First-principles data

compound	space group	method	vibrational frequency with the highest IR intensity [1/cm]	intensity of the strongest IR band [km/mol]	total infrared absorption intensity [km/mol]	highest polar LO phonon frequency [1/cm]
antifluorite ORb₂	-	r2SCAN+rVV10 and r2SCAN	190	902	902	314
MnNa₅O₄	No. 31	r2SCAN+U and HSE06	516	869	3709	634
LaO₂₄Y₁₅	No. 5	r2SCAN	356	3654	33841	616
Ag3HfF7	Cm	r2SCAN	424	408	2468	559
BaGeTe₂	No. 15	r2SCAN+rVV10 and r2SCAN	75	316	792	177
AlLa₂N₃	No. 15	r2SCAN	191	1116	9347	888
DyNaNiO₆W	No. 4	r2SCAN+U and HSE06	337	820	9084	892
Mg₄N₄Ti	No. 2	r2SCAN	663	1391	9382	823
irarsite (AsIrS)	No. 198	r2SCAN	278	215	565	393
O₅Pb₂Te	No. 15	r2SCAN	234	1219	7237	706
Li3VF6	Pna21	r2SCAN+U and HSE06	489	336	3331	674
ClNdTe	No. 129	r2SCAN+rVV10 and r2SCAN	149	296	729	249
GeLa₂O₈W	No. 82	r2SCAN	782	2909	10343	876
Ga₂O₅Zn₂	No. 160	r2SCAN	266	1601	5238	736
pyrophanite (MnO₃Ti)	-	PBEsol+U	503	1709	6104	730
AgCaF₆Rh	No. 102	r2SCAN	481	542	2273	561